Simulation summary

Compound	Space group	Theory	Result
Hg3Mo8Se16	R3m	r2SCAN+rVV10	ΔE$_f$ -0.65 eV/atom
LiTi$_3$O$_4$	#12	DFT (r2SCAN)	maximum local magnetic moment 0.49 μB; saturation magnetization 0.00 T; magnitude of the spin polarisation P at the Fermi energy 0.00 %; energy advantage of parallel spin alignment over the best alternative arrangement -17 meV per magnetic atom